First-principles data

Within DD-PBE0 on HSE06 geometries, Mn on Zn's site in wurtzite ZnO (P63mc) (charge +2, spin 3/2, about Cs symmetry, nucleus: Zn with 4 O at 1.94 to 2.13 Å, 3.28 Å from the atom with the most spin, mean of 3 alike) is found to have a quadrupole coupling eQVzz/h of ⁶⁷Zn of 26.9 MHz and a net spin on the atom (in its Voronoi cell) of 0.004 electrons.
N on O's site next to Sn on Ga's site in InGaZnO4 (P2/m) (Ga and Zn ordered in rows, charge +1, spin 1/2, on the O site with 2 Ga and 2 Zn at a mean 2.03 Å, about C1 symmetry, nucleus: Zn with 4 O at 1.93 to 2.04 Å, 2.52 Å from the atom with the most spin) was studied in HSE06 (remark: the sign means little, as η is near 1), where its quadrupole coupling eQVzz/h of ⁶⁷Zn equals 10.5 MHz and its field-gradient asymmetry η equals 0.95.
Within DD-PBE0 on HSE06 geometries, N on Si's site next to Zn on Si's site in diamond cubic Si (Fd-3m) (charge 0, spin 1/2, about Cs symmetry, nucleus: Zn with 3 Si at 2.39 to 2.48 Å and 1 N at 2.40 Å, part of the defect, 2.48 Å from the atom with the most spin) is found to have a quadrupole coupling eQVzz/h of ⁶⁷Zn of -30.2 MHz and a net spin on the atom (in its Voronoi cell) of 0.104 electrons.